{"formula": "wurtzite ZnSe", "sg": "P63mc", "case": "-4.5% biaxial strain in the (10-10) plane", "xc": "HSE06 hybrid DFT", "computed band-gap energy [eV]": 2.54, "measured": "unstrained ZnSe (wurtzite, P63mc): band gap = 2.8 eV (300 K, direct)"}
{"formula": "MgCdO2", "sg": "R3m", "xc": "WC", "remark": "doubtful", "directionally averaged hole effective mass (harmonic mean) [m_e]": 0.588}